Simulation summary

At the r2SCAN+rVV10 level, a (1 1 0)-oriented rock salt SrTe surface (SrTe termination above SrTe) shows a filled surface states above valence top of 0.40 eV and a tensile surface stress averaged over directions of 0.5 N/m.
According to r2SCAN with HSE06 band edges, a silicon dopant on a boron site (SiB) in Na₃BP₂ [P2₁/c, monoclinic] has an emission width at 300 K (hole capture at charge -1) of 0.46 eV.
At the DFT-r2SCAN level, the (100) surface of Sr2Pd2Ge [Fdd2] (ending in SrPd over SrPd and Ge) shows a work function of 2.71 eV.
At the DFT-r2SCAN level, a self-localized hole in Ba₂WO₃F₄ [Cc, monoclinic] shows a trapping energy of 1.47 eV, a level above valence band of 3.77 eV and a distortion energy of 2.30 eV.
At the r2SCAN+rVV10 level, a random solid solution of GeₓSn₁₋ₓSe (x = 0.75) [Pnma, orthorhombic] shows a volume of 24.6 Å³ per atom.
At the DFT-r2SCAN level, GaAlP2 [P-4m2] shows a formation energy of -0.63 eV per atom.
At the DFT-r2SCAN level, a (0 1 1)-oriented Hf₃TiSb₂ surface [Immm, orthorhombic] (Sb termination above Ti and, on the other side, Hf termination above Hf and Hf) shows a mean surface energy of 1.68 J/m² and a mean tensile surface stress averaged over directions of 2.1 N/m.
According to r2SCAN+U, a random solid solution of VₓGe₁₋ₓO₂ (x = 0.625) [P4₂/mnm, tetragonal] has a mixing energy of -4.2 meV/atom, an interaction parameter of -0.054 eV per shared site, a net spin moment of 0.21 μB/atom, a density of 5.24 g/cm³ and a volume above Vegard's law of -0.2 %.